Calculations on a free-standing (111) slab of polar orthorhombic (Pca21) Hf$_{0.5}$Zr$_{0.5}$O$_{2}$ with 10 cation layers (polar axis: c, ordering: alternate Hf and Zr planes, cell area: 45 Å², adsorbed per face: 4 H$_{2}$O/cell, positive-to-negative face transfer: 1 H⁺/cell) with LDA on r²SCAN+rVV10 geometries (remark: not checked against measurements; some molecules are loosely bound and turn easily; sensitive to the arrangement of H) yield a vacuum level at the polarization's positive face minus that at its negative face of 0.74 eV.